Q: What does LAK give for B1 Ga1 N1 P1 (P3m1) (-2.4% biaxial strain in the (0001) plane)?
A: The electron effective mass m* is 0.24 mₑ.